Simulation summary

## trigonal Cu2ScInO4 (P-3m1)
HSE06 results
magnetization M: 0.00 μB/atom

## hexagonal ScCoSi (P-62m)
r2SCAN results
remark: the magnetic order is undecided
magnetization M: 0.12 μB/atom

## tetragonal Sr2MgSe2F2 (I4/mmm)
r2SCAN results
magnetization M: 0.00 μB/atom

## CrFe2Pt4 (I4/mmm)
r2SCAN results
magnetization M: 0.00 μB/atom

## tetragonal LiY2I3 (I4/mmm)
r2SCAN+rVV10 results
magnetization M: 0.00 μB/atom

## orthorhombic Gd3NTe3 (Pnma)
r2SCAN+rVV10 results
remark: the magnetic order is undecided
magnetization M: 1.00 μB/atom

## monoclinic Li3BaCaPN4 (Cc)
r2SCAN results
magnetization M: 0.00 μB/atom

## orthorhombic CsZnScS3 (Cmcm)
r2SCAN+rVV10 results
magnetization M: 0.00 μB/atom

## Ta2CdC (P-3m1)
PBEsol results
magnetization M: 0.00 μB/atom

## triclinic Bi5GaSi6O21 (P1)
B3LYP results
magnetization M: 0.00 μB/atom

## tetragonal Ti2RuBe (P4/mmm)
r2SCAN results
magnetization M: 0.00 μB/atom

## monoclinic Ge30Sb7 (P2/m)
r2SCAN+rVV10 results
magnetization M: 0.00 μB/atom

## tetragonal NaSc2Nb4Co (P4/nmm)
r2SCAN results
magnetization M: 0.00 μB/atom

## L12 YAl3 (Pm-3m)
LDA results
magnetization M: 0.00 μB/atom

## tetragonal CaEr4Sb4Te (I4/mmm)
r2SCAN results
remark: 4f moments left out
magnetization M: 0.00 μB/atom

## triclinic Ru2O2F5 (P-1)
r2SCAN results
magnetization M: 0.00 μB/atom

## trigonal KCuMgSnS4 (P3_1)
HSE06 results
magnetization M: 0.00 μB/atom

## tetragonal CsSc8Ge4N3 (P4/mmm)
r2SCAN results
magnetization M: 0.00 μB/atom

## orthorhombic CuNiVO4 (Cmcm)
r2SCAN+U results
magnetization M: 0.00 μB/atom

## triclinic MoS8 (P-1)
r2SCAN+D4 results
magnetization M: 0.00 μB/atom

## orthorhombic TiSiO4 (Pnma)
r2SCAN results
magnetization M: 0.00 μB/atom

## SrCaBN2Cl (R3m)
r2SCAN results
magnetization M: 0.00 μB/atom

## monoclinic Sc8WN10 (C2/m)
LDA results
magnetization M: 0.00 μB/atom

## Mg3Zn12AlOF31 (P1)
r2SCAN+rVV10 results
magnetization M: 0.00 μB/atom